Simulation summary

With hybrid DFT (HSE06), we obtain for a Ru substitutional on Al (RuAl) in aluminium nitride (AlN) (charge -1, spin 1, about C3v symmetry, nucleus: Al with 4 N at 1.85 to 1.92 Å, 2.92 Å from the atom with the most spin, mean of 3 alike) (remark: the ground state is unsure; the isotropic part lacks core polarization) an isotropic ²⁷Al hyperfine coupling a of -0.94 MHz and an axial ²⁷Al hyperfine coupling b (A∥ = a + 2b) of 0.75 MHz.